Calculated properties

[transition-state theory on HSE06-D3(BJ)//r²SCAN+rVV10] non-crystalline Si3N4 with 4.3 surface NH2 and 4.3 surface NH per square nanometer, reaction [C2H3O2]* + HfCp(OMe)3 → OMe* + [C2H3O2]Hf(C5H5)(OMe)2 (HfCp(OMe)3 = (cyclopentadienyl)trimethoxohafnium) at a full inhibitor layer of acetic acid (bound by AcOH + NH2* → C2H3O2* + NH3; 4.3 per nm²), less one molecule per cell,, surface cell area 1.16 nm², p = 10 Pa (remark: not checked against measurements; its edge-sharing tetrahedra may be unusually reactive; one patch of a glass that a learned potential made; the slab has a lower form; with estimated vibrations): log10 k_fwd (k_fwd in s⁻¹, adsorbed reactant) at 250 °C = -9.3
[transition-state theory on rev-vdW-DF2//r²SCAN+rVV10] amorphous SiO2 with 4.1 OH/nm², reaction O-H* + MoF6 → O-MoF5* + HF at a full inhibitor layer of (dimethylamino)trimethylsilane (bound by SiMe3(NMe2) + H* → SiC3H9* + C2H7N; 2.8 per nm²), surface cell area 1.45 nm², p = 10 Pa (remark: not checked against measurements; one patch of a glass that a learned potential made; the slab has a lower form; with estimated vibrations): log10 k_fwd (k_fwd in s⁻¹, adsorbed reactant) at 400 °C = -2.5
[transition-state theory on HSE06-D3(BJ)//r²SCAN+rVV10] amorphous HfO2 with 6.7 OH/nm², reaction Ru(tmm)(CO)3 → Ru(tmm)(CO)2* + CO (Ru(tmm)(CO)3 = tricarbonyl(trimethylenemethane)ruthenium) at a full inhibitor layer of butylphosphonic acid (bound by BuPO3H2 + OH* → PC4H10O3* + H2O; 3.3 per nm²), less one molecule per cell,, surface cell area 1.19 nm², p = 10 Pa (remark: not checked against measurements; an unconfirmed saddle; one patch of a glass that a learned potential made; with estimated vibrations): log10 k_fwd (k_fwd in s⁻¹, adsorbed reactant) at 250 °C = -8.7
[transition-state theory on ωB97M-V//r²SCAN+rVV10] hydroxylated monoclinic ZrO2(-111), with 4.5 bridging OH per nm², reaction O-H* + Ru(tmm)(CO)3 → O-Ru(CO)3(tmm·H)* (Ru(tmm)(CO)3 = tricarbonyl(trimethylenemethane)ruthenium) at a full inhibitor layer of acetic acid (bound by AcOH + OH* → C2H3O2* + H2O; 4.5 per nm²), less one molecule per cell,, 1.33 nm² cell, gas at 10 Pa (remark: not checked against measurements; with estimated vibrations): log10 k_fwd (k_fwd in s⁻¹, adsorbed reactant) at 250 °C = -6.6
[transition-state theory on HSE06-D3(BJ)//r²SCAN+rVV10] native copper oxide modeled as Cu2O(100) with 5.6 bridging OH nm⁻², reaction O-[C6H11]* + Hf(NMe2)4 → O-Hf(NMe2)3* + [C6H11]NMe2 (Hf(NMe2)4 = tetrakis(dimethylamido)hafnium) at a full inhibitor layer of 3-hexyne (bound by hexyne + H* → C6H11*; 2.8 per nm²), less one molecule per cell,, surface cell area 1.43 nm², p = 10 Pa (remark: not checked against measurements; an unconfirmed saddle; with estimated vibrations): log10 k_fwd (k_fwd in s⁻¹, adsorbed reactant) at 250 °C = -10.4
[transition-state theory on rev-vdW-DF2//r²SCAN+rVV10] amorphous TiO2 with 4.1 OH per nm², carrying the product of O-H* + Ru(tmm)(CO)3 → O-Ru(CO)3(tmm·H)*, reaction Ru(CO)3(tmm·H)* + H2 → Ru(CO)2(tmm·H)(H2)* + CO, 1.46 nm² cell, gas at 10 Pa (remark: not checked against measurements; a lower path may exist; one patch of a glass that a learned potential made; with estimated vibrations): log10 k_fwd (k_fwd in s⁻¹, adsorbed reactant) at 250 °C = -2.9
[transition-state theory on ωB97M-V//r²SCAN+rVV10] amorphous Al2O3 with 7.2 OH per nm², carrying the product of Mo(cht)(CO)3 → Mo(cht)(CO)2* + CO, reaction Mo(cht)(CO)2* + H2 → MoH(CO)2(cht·H)*, 1.11 nm² cell, gas at 10 Pa (remark: not checked against measurements; a higher saddle may lie on the way; one patch of a glass that a learned potential made; the slab has a lower form; with estimated vibrations): log10 k_fwd (k_fwd in s⁻¹, adsorbed reactant) at 250 °C = -2.0
[transition-state theory on optB88-vdW//r²SCAN+rVV10] clean Mo(110), reaction [C4H9S]* + Mo(NtBu)2(NMe2)2 → NMe2* + [C4H9S]Mo(NtBu)2(NMe2) (Mo(NtBu)2(NMe2)2 = bis(tert-butylimido)bis(dimethylamido)molybdenum) at a full inhibitor layer of butanethiol (bound by BuSH → C4H9S* + ½ H2; 5.9 per nm²), less one molecule per cell,, surface cell area 1.54 nm², p = 10 Pa (remark: not checked against measurements; an inhibitor lifts off the surface, over an unknown barrier; from a constrained structure, not a true saddle; its electronic state is in doubt; with estimated vibrations): log10 k_fwd (k_fwd in s⁻¹, adsorbed reactant) at 250 °C = -47.6